First-principles data

Compound; Space group; Functional; ΔH_mix relative to Ag2SiSeTe2 (Cmc21) and Ag2SiSTe2 (Cmc21) [meV per atom]
Ag4 S1 Se1 Si2 Te4; Cm, #8; hybrid DFT (HSE06); 0.997